| Formula | Space group | System | Theory | Perpendicular strain ε_⊥ along the (110) normal [%] |
|---|---|---|---|---|
| tetragonal ordered Sn₀.₇₅Ge₀.₂₅O₂ | No. 115 | (110) plane strained biaxially by -2% | DFT (r2SCAN) | 2.269 |